{"formula": "NaBrF2", "sg": "P6_3/mmc", "xc": "LDA", "formation energy [eV/atom]": -2.06}
{"formula": "RhClBr2", "sg": "C2/m", "xc": "LDA", "remark": "doubtful: it includes the strain energy of another functional's geometry", "formation energy [eV/atom]": -0.79}
{"formula": "In3Ga3AlAs7", "sg": "R3m", "xc": "PBEsol", "formation energy [eV/atom]": -0.25}
{"formula": "ZrPd2", "sg": "I4/mmm", "xc": "N12", "formation energy [eV/atom]": -0.74}
{"formula": "MgCu2Zn", "sg": "Fm-3m", "xc": "PET-OMAD-S (machine-learned potential)", "formation energy [eV/atom]": -0.09}
{"formula": "Mg2Zn4Se4STe", "sg": "P1", "xc": "PBEsol", "formation energy [eV/atom]": -0.82}
{"formula": "Cd2Hg2ZnS5", "sg": "R3m", "xc": "rMS-RPBEl", "remark": "doubtful: it includes the strain energy of another functional's geometry", "formation energy [eV/atom]": -0.36}
{"formula": "Sc3Pt2", "sg": "P-3m1", "xc": "HSE06", "formation energy [eV/atom]": -1.23}
{"formula": "In5N3Sb2", "sg": "R-3m", "xc": "r2SCAN", "formation energy [eV/atom]": 0.18}
{"formula": "Mn2RuSi", "sg": "F-43m", "xc": "PBEsol", "remark": "doubtful", "formation energy [eV/atom]": -0.42}
{"formula": "SrLaRu2Ge2", "sg": "P4mm", "xc": "HSE06", "remark": "doubtful: it includes the strain energy of another functional's geometry", "formation energy [eV/atom]": -0.68}
{"formula": "In2GaAlAs4", "sg": "I-4", "xc": "PET-MAD-S 1.6 (machine-learned potential)", "formation energy [eV/atom]": -0.45}
{"formula": "La5PdSn2", "sg": "I4/mmm", "xc": "PBEsol", "formation energy [eV/atom]": -0.52}
{"formula": "Li4ZnAs2", "sg": "R-3m", "xc": "PBEsol", "formation energy [eV/atom]": -0.53}
{"formula": "K2MgGeO4", "sg": "I-4", "xc": "r2SCAN", "formation energy [eV/atom]": -2.20}
{"formula": "SrYSi", "sg": "I4/mmm", "xc": "LDA", "remark": "doubtful: it includes the strain energy of another functional's geometry", "formation energy [eV/atom]": -0.47}